According to r2SCAN+U, PbCoTc2O6 (R3) has a volume of 11.8 Å³/atom. According to r²SCAN, Ta2V2CrOs3 (Pm) has a magnetic moment of 0.16 μB/atom. According to PBE, Y4In3Sn (Im-3m) has a formation energy of -0.53 eV/atom. At the r²SCAN level, ScRuSn (P-62m) shows a bulk modulus of 133 GPa.